Computed values

When RbNpO3 (space group Pm-3m) is calculated with r2SCAN meta-GGA, the mean atomic volume is 16.0 Å³/atom.
We ran r2SCAN, averaged at 300 K, over all directions on CuHg₂GaS₄ (space group I4̄) and found that its average effective mass of holes is 0.95 m0.